Computed values

Task: estimate the DFT (r2SCAN) result for a Cd-for-In substitution in monoclinic Mg7In2Ga2 (space group No. 12) (1 in 6).
Answer: lattice constant a 6.952 Å, lattice constant b 8.515 Å, lattice constant c 8.437 Å, mean distance from the doped site to its 13 nearest neighbours 3.214 Å and change in volume per atom -0.599 %

Measurements on Ti5Te4 (I4/m) find a = 10.164, c = 3.772 Å (tetragonal).
Task: estimate the DFT (r2SCAN) result for tetragonal Ti5Te4 (space group No. 87).
Answer: lattice constant a 10.19 Å and lattice constant c 3.762 Å

Q: What does DFT (r2SCAN) give for Bi substituting for Si (site 1 of 3) in Y2PtNi3Si4 (space group P-4m2) (1 in 16)?
A: The lattice constant a is 4.009 Å, the lattice constant c is 9.684 Å, the mean distance from the doped site to its 4 nearest neighbours is 2.481 Å and the change in volume per atom is 2.558 %.

Task: estimate the DFT (r2SCAN) result for Ba2AuZn3 (space group Fmmm).
Answer: lattice constant a 9.156 Å, lattice constant b 9.227 Å and lattice constant c 15.94 Å